Computed values

formula  symmetry  system  method  remark  isotropic ¹³⁹La hyperfine coupling a [MHz]  axial ¹³⁹La hyperfine coupling b (A∥ = a + 2b) [MHz]
hexagonal La2O3  P-3m1  Si on La's site next to interstitial H, charge +1, spin 1/2, about C1 symmetry, nucleus: La with 7 O at 2.34 to 2.80 Å, 3.85 Å from the atom with the most spin  HSE06  hardly checked against measurements for such a metal; this charge is never the stable one; probably depends on the cell's size; the orbital term is left out, and may be large; the isotropic part lacks core polarization  23.9  -0.37